compound; symmetry; system; functional; remark; result
stishovite (SiO2); P42/mnm; Re substituting for Si, 1 in 16; DFT-PBEsol; -; "net spin moment of the cell 1 μB; largest spin moment on one atom 0.500 μB"
Ti2ZrBa3O9; Amm2, no. 38; F atom occupying an O lattice site (next to 1 Ti), 1 of 18 replaced; N12-SX; doubtful; "net spin moment of the cell 0.500 μB; largest spin moment on one atom 0.123 μB"
IrAg2F6; P-31m, no. 162; Pb atom occupying an Ag lattice site, x_Pb = 8.33%; DFT-HSE06; -; "net spin moment of the cell 5 μB; largest spin moment on one atom 0.516 μB"
Al4CdP4Se; R3m, no. 160; neutral Al vacancy (site 4 of 4), 40 atoms per supercell; DFT-PBEsol; -; "net spin moment of the cell 1 μB; largest spin moment on one atom 0.147 μB"
GaBiSe3; P-1, no. 2; neutral Ga vacancy, 30 atoms per supercell; DFT-HSE06; doubtful; net spin moment of the cell 1 μB
AlYGeO5; Pbam, no. 55; Si atom occupying an Al lattice site, 1 of 4 replaced; DFT-PBEsol; doubtful: the moment doesn't fit the electron count, so bands are partly filled on this k-mesh; "net spin moment of the cell 0.500 μB; largest spin moment on one atom 0.043 μB"
tetragonal TiBaO3; P4mm, no. 99; Sc atom occupying a Ti lattice site, 1 of 8 replaced; DFT-HSE06; doubtful; "net spin moment of the cell 0.500 μB; largest spin moment on one atom 0.082 μB"
trirutile VTa2O6; -; Ge atom occupying an O lattice site (site 1 of 2), 1 of 24 replaced; DFT-PBEsol; "not the ground state; doubtful: the cell isn't fully relaxed"; "net spin moment of the cell 10.77 μB; largest spin moment on one atom 2.008 μB"
AuNa2RbO2; Pnnm, no. 58; Pb atom occupying a Na lattice site, 1 of 16 replaced; DFT-r2SCAN; -; "net spin moment of the cell 1 μB; largest spin moment on one atom 0.120 μB"
elpasolite UNaCs2Cl6; -; Br atom occupying a Cl lattice site, 1 of 18 replaced; DFT-r2SCAN; -; "net spin moment of the cell 9 μB; largest spin moment on one atom 2.694 μB"
stannite ZnCu2GeS4; I-42m, no. 121; Nb atom occupying a Ge lattice site, 1 of 5 replaced; DFT (LDA); -; "net spin moment of the cell 0.926 μB; largest spin moment on one atom 0.610 μB"
K2PdF6; P-3m1; Ag substituting for Pd, 1 in 6; DFT-r2SCAN; -; "net spin moment of the cell 1 μB; largest spin moment on one atom 0.465 μB"
Ga3Fe; P42/mnm, no. 136; Zr atom occupying a Ga lattice site (2-fold site), 1 of 24 replaced; DFT-PBEsol; doubtful: the moment doesn't fit the electron count, so bands are partly filled on this k-mesh; "net spin moment of the cell 0.837 μB; largest spin moment on one atom 0.170 μB"
FeAgI4; I-4, no. 82; Se atom occupying an I lattice site, x_Se = 12.5%; WC; not the ground state; "net spin moment of the cell 8.975 μB; largest spin moment on one atom 3.369 μB"
Ga5InBAs7; R3m, no. 160; Cd atom occupying an In lattice site, 1 of 4 replaced; N12; doubtful: the moment doesn't fit the electron count, so bands are partly filled on this k-mesh; "net spin moment of the cell 0.557 μB; largest spin moment on one atom 0.070 μB"
Al2Ga3In3P8; Pm, no. 6; Si atom occupying a Ga lattice site (site 1 of 3), 1 of 6 replaced; DFT-r2SCAN; doubtful; "net spin moment of the cell 0.445 μB; largest spin moment on one atom 0.056 μB"
MoWNb2Se8; P3m1, no. 156; Cr atom occupying a Nb lattice site (site 1 of 2), 1 of 8 replaced; HISS; -; "net spin moment of the cell 1.071 μB; largest spin moment on one atom 3.124 μB"
AlGa5N6; C222, no. 21; neutral Ga vacancy (site 1 of 3), 24 atoms per supercell; PBEsol+SOC; doubtful: the moment doesn't fit the electron count, so bands are partly filled on this k-mesh; "net spin moment of the cell 0.569 μB; largest spin moment on one atom 0.195 μB; largest orbital moment on one atom, in size 0.000 μB"
Co2P2O7; P21/c, no. 14; neutral O vacancy (site 4 of 4), 44 atoms per supercell; DFT-PBEsol; not the ground state; "net spin moment of the cell 24 μB; largest spin moment on one atom 2.563 μB"
tetragonal WCaO4; -; Bi atom occupying a Ca lattice site, 1 of 8 replaced; DFT-r2SCAN; -; "net spin moment of the cell 1 μB; largest spin moment on one atom 0.176 μB"
haydeeite (MgH6Cu3O6Cl2); -; neutral Li interstitial defect, 36 atoms per supercell; N12; -; "net spin moment of the cell 4.997 μB; largest spin moment on one atom 0.558 μB"
bixbyite La2O3; -; Ta atom occupying a La lattice site (site 1 of 2), 1 of 16 replaced; mBEEF; -; "net spin moment of the cell 2 μB; largest spin moment on one atom 0.083 μB"
SrCaCu2F8; I-4; In substituting for Cu (site 2 of 2), 1 in 8; DFT-r2SCAN; -; "net spin moment of the cell 6 μB; largest spin moment on one atom 0.778 μB"
YInO3; P63cm; Pt substituting for In, 1 in 6; DFT (LDA); -; "net spin moment of the cell 1 μB; largest spin moment on one atom 0.489 μB"